Simulation summary

## triclinic Lu2O12Sc4Ta in P1, triclinic
MACE-MPA-0 (machine-learned potential) results
transverse wave speed cT in a polycrystalline solid: 3.274 km/s
θD^el: 473.5 K

## LT-zirconium(IV) molybdate, +1.6% biaxial strain parallel to (001), zero out-of-plane strain
r2SCAN results
ε(0): 12

## monoclinic Si3Sn in Cm, monoclinic, (001) in-plane biaxial strain of -1.5%
SevenNet-0 (machine-learned potential) results
remark: without LO-TO splitting
highest optical phonon frequency at Γ: 435 cm^-1

## hexagonal InIr5 in P-62m, hexagonal
r2SCAN results
density of states within about 0.2 eV of the Fermi energy: 0.843 states/eV per atom
direction-averaged Drude plasma frequency: 3.907 eV
intraband plasma frequency ωp (E ∥ ab): 3.585 eV
ωp ∥ c: 4.482 eV
orientation-averaged ρλ product: 12.31 10⁻¹⁶ Ω m²
basal-plane ρλ: 13.87 10⁻¹⁶ Ω m²